First-principles data

Compound, Symmetry, experimental value, Functional, Remark, ΔHf [eV atom⁻¹]
Cu2NiO2F, P-3m1, -, PBE+U, -, -0.99
CsAuSe, Cmcm, -, MACE-MPA-0 (machine-learned potential), -, -0.80
Fe6PtNi, P4/mmm, -, MACE-MPA-0 (machine-learned potential), -, -0.02
TaNb3As2P2, Cm, -, MACE-MPA-0 (machine-learned potential), -, -0.78
Ti4Cr4CN7, Amm2, -, PBEsol, -, -1.14
Ga4As3Sb, Pmm2, -, PET-OMat-S (machine-learned potential), -, -0.27
ZnSn3O4, P4mm, -, optB88-vdW, -, -1.40
In5PAs4, I-4m2, -, PBEsol, -, -0.19
chromium monosilicide (CrSi), P6_3/mmc, "CrSi (P213): formation enthalpy = -53.3 kJ/mol (298 K, Knudsen effusion mass spectrometry)", AM05, -, 0.52
SrMnSi, P4/nmm, -, r2SCAN, doubtful: it includes the strain energy of another functional's geometry, -0.32
In2AsSb, P3m1, -, PBEsol, -, -0.10
PdIn4, Ccce, -, PBE, -, -0.20